Calculated properties

α-C2SH (Ca₂SiO₅H₂), (100) slab, terminated by H over O, O (out of SiO), Si (out of SiO), Ca, O, OH and O, from the bulk band edges by HSE06 hybrid DFT → conduction band minimum below the vacuum level 0.51 eV
RuCl₂F (Immm, orthorhombic) by r2SCAN+rVV10 → atomic volume 18.9 Å³ per atom
Cs₂Te₃ (Cmc2₁, orthorhombic), Va_Te, 8b site (0.25, 0.33, 0.85) by r2SCAN+rVV10 with HSE06 band edges → zero-phonon line for electron capture in charge state +1 0.75 eV, reorganisation energy λ for electron capture by a centre of charge +1 0.45 eV, mean energy of the phonons coupled to electron capture by a center of charge +1 7 meV, Huang–Rhys factor (lower bound) for electron capture in the +1 charge state 63.5, classical electron capture barrier ΔE_b (initial charge +1) 0.05 eV
diamond cubic Si (Fd-3m), (100) surface, ending in Si over Si by r2SCAN meta-GGA → γ_surf 1.50 J m⁻²; vs observed: surface energy 1.36 J/m² (diamond, single crystal, (100) face)
GaZnAgTe₃ (Cm, monoclinic), Al_Zn by r2SCAN+rVV10 with HSE06 band edges → (+1/0) level relative to the valence band maximum 0.96 eV, (+1/0) level's depth below the conduction band minimum 0.01 eV
K₃O₃N(310) (I4cm, tetragonal), terminated by O over K, O and 2 N, from the bulk band edges by HSE06 hybrid DFT → ionisation energy 2.99 eV
CaGa2O4 (Pna21), Mg on Ga's site, site 4a at 0.15 0.24 0.35, in the growth that favours it most by r2SCAN with HSE06 band edges → formation energy at the VBM for charge state +3 1.10 eV, formation energy at the VBM for charge state +2 0.99 eV, formation energy at the VBM for charge state +1 2.48 eV, formation energy at the VBM for charge state 0 2.46 eV, formation energy at the VBM for charge state -1 3.82 eV
Al₃BC₃ (P6₃cm, hexagonal), Co_Al, Wyckoff site 6c, atomic coordinates 0.35, 0, 0.89 by r2SCAN with HSE06 band edges → N_unpaired (q = -1) 3, N_unpaired (q = -2) 2
w-boron nitride, P_N by r2SCAN with HSE06 band edges → (+1/0) level relative to the valence band maximum 0.64 eV, (+1/0) level's depth below the conduction band minimum 5.89 eV
HfSiO₄ (hafnium silicate) (I4₁/amd, tetragonal), migration of the fluorine interstitial, zircon-type, q = -1 by r2SCAN meta-GGA → migration barrier along [0 0 1] 0.07 eV, upper-bound estimate of the three-dimensional migration energy barrier 0.32 eV
CsLiHgS2 (Cmme), interstitial H, in the growth that favours it most by r2SCAN+rVV10 with HSE06 band edges (remark: further charges may be stable) → formation energy ΔE_f with the Fermi level at the center of the bandgap 1.51 eV
Na2S2O7 (P-1), (010) surface, ending in O over O and Na, from the bulk band edges by r2SCAN meta-GGA → ionisation energy 8.04 eV
diaspore (aluminum oxyhydroxide), Va_O⁰, 4c site (0.45, 0.25, 0.3), under O-rich conditions by r2SCAN meta-GGA → defect formation energy 4.75 eV
InI₂Br (P1, triclinic) by r2SCAN+rVV10 → In–Br nearest-neighbor distance 2.72 Å, In–I nearest-neighbor distance 2.90 Å
MoS₂ (molybdenum disulfide) (P6₃/mmc, hexagonal), Ta_Mo by r2SCAN+rVV10 with HSE06 band edges (remark: further charges may be stable; The perfect crystal gains by a distortion that a defect or a carrier set off in another calculation, so it is probably unstable at 0 K, and these numbers are for the undistorted form) → zero-phonon line for electron capture in charge state 0 1.29 eV, reorganisation energy λ for electron capture by a centre of charge 0 0.02 eV, luminescence peak if a centre of charge 0 captures an electron radiatively 1.27 eV, FWHM at room temperature of the luminescence from electron capture by a centre of charge 0 0.07 eV
Ba2BiSbO6 (R-3), Pb on Bi's site by r2SCAN with HSE06 band edges (remark: further charges may be stable) → FWHM at room temperature of the luminescence from electron capture by a centre of charge 0 0.53 eV
RbTmP4O12 (P21/c), Cl on O's site, site 4e at 0.16 0.71 0.1, in the growth that favours it most by r2SCAN with HSE06 band edges → formation energy ΔE_f with the Fermi level at the center of the bandgap 1.62 eV
BiIBr4 (C2/c) by r2SCAN+rVV10 → monolayer electron affinity χ 4.57 eV, layer thickness between outermost atomic planes 6.74 Å, stacking period per layer in the parent crystal 10.22 Å, closest atomic contact between neighboring layers 3.77 Å
BaGeSi₃O₉ (P6̄c2, hexagonal), F_O, 12l site at (0.1, 0.43, 0.11) by r2SCAN with HSE06 band edges → (+1/−1) level relative to the valence band maximum 4.74 eV, (+1/−1) level's depth below the conduction band minimum 1.26 eV
Al₂SrSiS₆(021) (C2/c, monoclinic), terminated by Al over AlS₄, from the bulk band edges by HSE06 hybrid DFT → ionisation energy 6.96 eV
YCuS2 (Pnma) by r2SCAN meta-GGA → Cu–S nearest-neighbor distance 2.29 Å, Y–S nearest-neighbor distance 2.66 Å
rock-salt calcium sulfide, Caᵢ, Δμ at the growth limit of lowest defect ΔH_f by r2SCAN with HSE06 band edges (remark: further charges may be stable) → formation energy at the VBM for charge state +2 -1.29 eV, formation energy at the VBM for charge state +1 1.92 eV, formation energy at the VBM for charge state 0 5.29 eV
monoclinic Cr₃S₄(001), terminated by half a layer of Cr over S by r2SCAN meta-GGA → work function Φ 5.53 eV
zinc-blende gallium arsenide (F4̄3m, cubic), Mg_Ga-Zn_Ga by HSE06 hybrid DFT (remark: Mg_Ga–Zn_Ga(-1) may not be converged) → (−1/−2) level relative to the valence band maximum 0.28 eV, (−1/−2) level's depth below the conduction band minimum 1.07 eV
HgCuAgGeS₄(101) (I4̄, tetragonal), terminated by half a layer of Hg over S, from the bulk band edges by HSE06 hybrid DFT → ionisation energy 5.80 eV
Ca₅SrS₆ (C2/m, monoclinic), Va_Ca, Wyckoff site 4g, x = 0, y = 0.33, z = 0 by r2SCAN with HSE06 band edges → FWHM at room temperature of the luminescence from electron capture by a centre of charge -1 0.40 eV
Al₇YN₈ (Cm, monoclinic), Va_N, site at 0.7 0 0.01, multiplicity 2, Wyckoff letter a by r2SCAN with HSE06 band edges (remark: further charges may be stable) → (+3/+2) level relative to the valence band maximum 1.24 eV, (+3/+2) level's depth below the conduction band minimum 3.29 eV, (+2/+1) level relative to the valence band maximum 1.49 eV, (+2/+1) level's depth below the conduction band minimum 3.04 eV, (+1/0) level relative to the valence band maximum 4.00 eV, (+1/0) level's depth below the conduction band minimum 0.53 eV
SnZrF₆ (P2/c, monoclinic) by r2SCAN+rVV10 → E_exfol 23.4 meV Å⁻², exfoliation energy per atom 61 meV atom⁻¹, exfoliation energy without layer relaxation 38.6 meV Å⁻², single-layer ionisation potential 7.13 eV
Sn₆Mn₆Hf(0001) (P6/mmm, hexagonal), terminated by half a layer of Sn over Sn by r2SCAN meta-GGA → outward displacement of the outermost Sn atoms relative to the slab centre 0.05 Å
TaLiO₂ (P6₃/mmc, hexagonal), C_O, Δμ at the growth limit of lowest defect ΔH_f by r2SCAN with HSE06 band edges → formation energy ΔE_f with the Fermi level at the center of the bandgap 2.22 eV
CrCs₂H₄F₁₀(101̄) (P2₁/c, monoclinic), terminated by H over F, F and F, from the bulk band edges by r2SCAN+U → conduction band minimum below the vacuum level 6.89 eV
cerussite (lead carbonate) (Pnma, orthorhombic), Pbᵢ by r2SCAN with HSE06 band edges (remark: further charges may be stable) → PL band width W(300 K) for hole capture by the 0 state 0.53 eV